DFT results

transition-state theory on optB88-vdW//r2SCAN+rVV10 run on wurtzite CoO(0001) with 5.7 bridging OH per nm² (a model of cobalt's native oxide), bis(ethylcyclopentadienyl)ruthenium adsorbed on a full inhibitor layer of butanethiol (bound by BuSH + OH* → C4H9S* + H2O; 5.7 per nm²), 1.40 nm² cell (remark: not checked against measurements; this method nearly closes the oxide's gap; with estimated vibrations) finished: log10(k_des/s⁻¹) for molecular desorption at 150 °C = 11.3, log10(k_des/s⁻¹) for molecular desorption at 250 °C = 12.6
HSE06 (relaxed in HSE06) run on interstitial H in amorphous InGaZnO4 of low density (5.53 g/cm³), 168-atom sample no. 1, Fermi level at the conduction band minimum, against ½H2 (remark: a learned potential made the glass; not checked against measurements) finished: formation energy of the most favorable site in the +1 charge state = -0.81 eV, formation energy at the most stable site in charge state -1 (hydride only at charge -1) = 0.68 eV
r2SCAN+rVV10 run on bare Mo(110) surface, reaction SiH3* → SiH2* + H* (further dissociation; following SiH4 → SiH3* + H*; the grafted Si is bonded to three Mo of the surface), cell cross-section 1.12 nm² parallel to the surface finished: difference in zero-point energy between products and reactants (products minus reactants) = -0.01 eV
ωB97M-V/C-PCM//B3LYP-D4 run on water attack facilitated by NH3(aq) on the SiN_x model cluster Si(NH2)3-NHSiH3 with rupture of the Si–N bond, extra explicit waters: 3, etchant: 1 M, mechanism: associative (remark: this method missed its lab check; in ωB97M-V/SMD it lies below a neighboring minimum, so is no barrier from that side) finished: ΔG at 25 °C from the separated reactants to the first transition state (Si–O bond formation with hydrogen transfer) = 76.9 kJ/mol
hybrid DFT (HSE06) run on InAl7N8 in Cm, Na on Al's site, an ordered alloy, on the 2a site with 4 N neighbours at a mean 1.91 Å (remark: the host's gap may be too narrow) finished: trap level E_t − E_v (1-/2-) = 1.68 eV, trap depth E_c − E_t (1-/2-) = 2.87 eV
ωB97M-V//ωB97X-D3(BJ) run on gas-phase dissociation AlCl(NMe2)⁻ → AlCl + NMe2⁻ (remark: not checked against measurements) finished: ΔE_diss(0 K) = 3.08 eV
DFT (r2SCAN) run on interstitial molecular O2 in amorphous gallium zinc oxide (Ga:Zn = 2:1), charge -1, as a superoxide ion, with O bonded to Zn at 2.22 Å, and O bonded to Ga at 2.01 Å, Zn at 2.24 Å (remark: a learned potential made the glass) finished: length of the O-O bond = 1.318 Å, highest harmonic vibrational frequency of the defect atoms (host fixed) = 1187 cm^-1, average net Bader charge on that O = -0.39 e
r2SCAN on r2SCAN+rVV10 geometries run on pristine Cu(111), Cl atom (bonded to As; one of 2 alike) of intact adsorbed AsCl3, adsorbed at a surface density of 1.14 × 10¹⁴ per cm² (remark: at best metastable, as a reacted form is lower) finished: ground-state partial charge on Cl from Bader analysis = -0.43 e, Bader charge on core-ionised Cl, counting the hole's positive charge = 0.04 e, core-hole-induced increase in the adsorbate's Bader electron count (overestimates CT) = 0.79
B2GP-PLYP-D3(BJ)//ωB97X-D3(BJ) run on the gas-phase dissociative ionization e⁻ + TeMe(SH) → Te(SH) + CH3⁺ + 2 e⁻ (remark: not checked against measurements) finished: thermodynamic energy threshold E_thr at 0 K = 11.89 eV
r2SCAN+rVV10 run on rutile TiO2 with 1 Al for Ti and 1 interstitial H in 8 formula units, lowest arrangement found, (110) film clamped to the lattice of IrO2, space group P1, the ideal rutile cell's axes a ≤ b (remark: this method missed its lab check; the cell is polar, so this may be a frozen ferroelectric's response; r2SCAN+rVV10 missed a lab check of how strain shifts anatase's soft mode; undoped rutile TiO2 comes out much too soft) finished: ω_soft (E ∥ a) = 66 cm^-1, soft phonon frequency for polarization along b = 66 cm^-1, polar soft-mode frequency ω_SM along c = 110 cm^-1, ratio of the soft-mode dielectric strength to the ionic permittivity along a = 0.10, proportion of the ionic dielectric response along b arising from the soft phonon = 0.10, soft-mode dielectric strength normalised to the sum over all polar phonons (E ∥ c) = 0.22
r2SCAN-D4//ωB97X-D3(BJ) run on entrance-channel complex of the gas-phase Ru(CO)3 + HI → RuHI(CO)3 oxidative addition, total electron spin 0 (remark: not checked against measurements) finished: H_rel (298 K, separated reactants as zero) = -92.1 kJ/mol
CCSD(T)//PBE0-D3(BJ) run on gas-phase reaction TiF4(NH2Me) → TiF4 + MeNH2 (remark: not checked against measurements) finished: bond dissociation energy at 298 K (as an enthalpy) = 94.4 kJ/mol